First-principles data

## AgBiS₂ (R-3m)
r²SCAN results
distance from the electrons' edge to the other spin's: 0.00 eV
electrons' distance to the next band at their edge: 1.95 eV
holes' least distance to the next band, among the states near their edge: 0.60 eV
hole mass in the lightest direction: 0.30 mₑ
hole mass in the heaviest direction: 0.35 mₑ
distance from the holes' edge to the other spin's: 0.00 eV

## Sr₂₄Ca₇MnO₃₂ (R3m)
r²SCAN results
shear modulus: 60 GPa
Young's modulus: 147 GPa

## Ag2ZnSiO4 (Pc)
r²SCAN results
binding energy of a hydrogen-like donor: 67.9 meV
orbital radius of a hydrogen-like donor: 11.4 Å
static permittivity that screens a point charge: 9.4

## ScZr₃Sb₂ (112) (P4mm)
r²SCAN results
surface energy: 1.40 J/m2

## Ga3AlO6 (P-1), interstitial P
the study of a defect (r²SCAN, against HSE06's band edges) results
defect's formation energy in mid-gap, under the growth that favours it: 3.15 eV
interstitial's formation energy in mid-gap, from its element: 2.42 eV

## chalcopyrite Ga₂AsP (I-42d)
HSE06+D3 results
formation energy: -0.46 eV/atom

## orthorhombic Y2TiO5 (Pnma), interstitial Ni
the study of a defect (r²SCAN, against HSE06's band edges) results
defect's formation energy in mid-gap, under the growth that favours it: 1.59 eV
interstitial's formation energy in mid-gap, from its element: 1.59 eV

## Cs8Hg7TiH8F48 (Cm)
HSE06 results
calculated band gap: 1.81 eV

## BaCu₂Ga₂ (I4/mmm)
r²SCAN results
magnetic moment: 0.00 μB/atom

## PtSe₄ (P2₁/c)
HSE06 results
calculated band gap: 0.00 eV

## Ag24TeS7F8 (R3), (11-20) surface
r²SCAN results
surface energy: 0.37 J/m2

## β-WB (Cmcm), dilute solid solution of titanium
r²SCAN results
heat of solution of Ti on W's site: -2.49 eV
heat of solution of Ti on W's site at saturation: -0.16 eV
change of volume by one atom of Ti on W's site: -0.7 Å³
binding energy of Ti on W's site with a vacancy: -0.40 eV